First-principles data

compound, system, functional, remark, decelerating force on the departing fragment at 10.27 fs [eV/Å], decelerating force on the departing fragment at 21.75 fs [eV/Å], decelerating force on the departing fragment at 34.23 fs [eV/Å], decelerating force on the departing fragment at 47.89 fs [eV/Å], decelerating force on the departing fragment at 61.44 fs [eV/Å], decelerating force on the departing fragment at 78.47 fs [eV/Å]
amorphous HfO2 (6.7 OH per nm²) after substitution of F for OH at 6.7 per nm², "recoil ejection of HfF from the surface, kick along the outward normal to the group HfF as a whole with ligands that it shared with its neighbours, which has 4 Hf-O, 2 Hf-F and 1 F-Hf bonds to the surface and whose Hf lies 3.49 Å below the highest atom, 1.19 nm² cell at 0 K, one trajectory after a recoil of 25.7 eV, the departing fragment being the kicked atoms with any ligands that hung on them, less any that have broken away", r2SCAN molecular dynamics, a learned potential made the glass, 7.23, 8.52, 7.20, 1.95, 6.44, 5.63